Calculated properties

Crystal & Space group & Case & Theory & Remark & Result \\
\hline
Ga$_2$O$_3$ with an amorphous structure & - & Ga atom (bonded to 4 O; to 5 O without the defect; 2.23 Å from the defect) at an O vacancy (charge +2; the missing O was bonded to 3 Ga; nearest metals Ga at 2.1 Å, Ga at 2.1 Å, Ga at 2.2 Å, Ga at 3.1 Å and Ga at 3.1 Å) & r²SCAN & such values missed their lab check; a learned potential made the glass & ⁷¹Ga C_Q 18.6 MHz; asymmetry parameter of the nuclear quadrupole interaction 0.75 \\
zinc-blende GaAs & F-43m & Mg on Ga's site next to a vacancy of As, charge +1, spin 1/2, about C3v symmetry, nucleus: As with 4 Ga at 2.45 to 2.46 Å, 6.03 Å from the atom with the most spin, mean of 6 alike & PBEsol on HSE06 geometries & this charge is never the stable one; not fully relaxed & ⁷⁵As nuclear quadrupole coupling constant 10.2 MHz; Voronoi spin population of the atom 0.004 electrons \\
V_Si near the interface of Si$_{0.75}$Ge$_{0.25}$ grown pseudomorphically on Si(001) & - & 3.4 Å into the Si from interface 1 & TASK & one site in one model; shallow levels aren't counted; a nearby site is lower; a lower state of another sort isn't counted & preferred charge state in the p-type limit (Fermi level at the Si$_{0.75}$Ge$_{0.25}$ VBM) 0.00 e; equilibrium charge state with E$_F$ at the conduction band edge of Si$_{0.75}$Ge$_{0.25}$ -2 e \\
an O vacancy with added N near the interface of amorphous Al2O3 on bixbyite In2O3(001) & - & 1.2 Å into the amorphous Al2O3 from interface 1 & HSE06 & one site in one model & total spin magnetization in charge state +4 1 μ_B; shortest bond length of the N atom, to O, charge state +4 1.275 Å; IAO charge of the N atom, charge state +4 0.10 e; Hirshfeld spin population of the most spin-polarized atom, N, charge state +4 0.52 μ_B \\
transfer of one hydrogen atom from AlH(CH$_3$)$_2$* to the surface, leaving Al(CH$_3$)$_2$*, on Al/Rh-terminated RhAl(110) with Rh preadsorbed at an areal density of 15.8 nm⁻² & - & 1.01 nm² cell & RPBE//rev-vdW-DF2 & a bond is so stretched that an adsorbate may be little more than its pieces; a pose with a barely broken bond is lower; an adsorbed state may be short-lived; it may split as it lands; the top lies below the separated reactants or products & forward barrier E$_a$,fwd, referenced to the adsorbed reactant 0.04 eV \\
ordered Hf$_{0.5}$Zr$_{0.5}$O$_2$ & Pc, No. 7 & C$_\text{O}$–C$_\text{O}$ center, polar orthorhombic phase, Hf and Zr in alternate (001) planes, charge +4, at a 4-fold site of O, C1 symmetry, atom: the other of the defect's two C, with 1 C, 2 O, 2 Zr and 2 Hf as neighbours & r²SCAN & the structure may be metastable in r2SCAN & Einstein wavenumber ν̃_E in the stiffest direction with the remaining atoms held fixed 1210 1/cm; ν̃_E (intermediate-stiffness axis, all other atoms fixed) 953 1/cm; lowest principal Einstein frequency of the atom with the rest of the lattice held fixed 652 1/cm \\
β-Si$_3$N$_4$(0001), surface coverage 6.0 NH$_2$ nm⁻² and 6.0 NH nm⁻² & - & reaction N-ZrCl3* + NH3 + NH3 → N-ZrCl2(NH2)* + NH3·HCl (co-reactant's ligand exchange; following N-H* + ZrCl4 → N-ZrCl3* + HCl; the grafted Zr is bonded to one N and three NH2 of the surface), 1.50 nm² cell & r2SCAN+rVV10 & - & zero-point vibrational energy (ZPVE) correction to the barrier height, measured from the adsorbed state 0.07 eV; ZPE(TS) − ZPE(separated reactants) 0.20 eV; zero-point correction to the co-adsorption energy of both molecules before reaction 0.13 eV \\
sp²-bonded a-BN with one extra Co atom & - & mean over cells' lowest sites & DD-PBE0 on r2SCAN geometries & not checked against measurements; the glass is a bond-switching model; charge or spin leaves the guest in some cells & transition level ε(+2/+1) measured from the VBM 1.91 eV \\
pristine tantalum (110) substrate & - & C atom (bonded to H and 2 C, and to 2 Ta of the surface; one of 5 alike) of intact adsorbed aniline, coverage 0.81 per nm² & r2SCAN on r2SCAN+rVV10 geometries & - & Bader charge on C in the ground state -0.25 e; final-state Bader charge of C, including the core-hole charge -1.32 e; Bader electron gain ΔN of the adsorbate in response to core ionization (overestimates the transferred charge) 0.79; initial-state C 1s CLS range over like atoms (max − min) 0.17 eV \\
surface-bound Al(CH$_2$CHCH$_2$)Cl$_2$ on aluminum-terminated Ni$_2$Al$_3$(10$\bar{1}$1) & - & - & detailed balance with unit sticking on r2SCAN+rVV10//rev-vdW-DF2 & the same calculation in rev-vdW-DF2 missed its lab check on binding energies & lg(k$_{des}$/s⁻¹) at T = 200 °C -11.3; lg(k$_{des}$/s⁻¹) at T = 300 °C -5.9; lg(k$_{des}$/s⁻¹) at T = 400 °C -2.2 \\
the aqueous cleavage of the Si-H bond of Si(SiH3)3-H (a cluster model of silicon) by HF2⁻ & - & no further explicit waters, etchant at 1 mol/L, associative path & LC-ωPBE-D3(BJ)/SMD//B3LYP-D4 & this method missed its lab check; the change with temperature is unreliable; with so few waters the barrier may be far off & log10 of the Eyring rate constant per bond (s⁻¹) at 80 °C and 1 M etchant -1.4 \\
sinoite (disilicon dinitride oxide) & - & point defect Bi$_\text{Si}$, net spin 1 μB at charge 0 and 0 μB at charge -1 & DD-r2SCAN & such values missed their lab check & 0 K emission peak width (FWHM) for capture of a CBM electron by the 0 charge state 0.49 eV; luminescence band width at 0 K for capture of a hole by the defect with charge -1 0.51 eV \\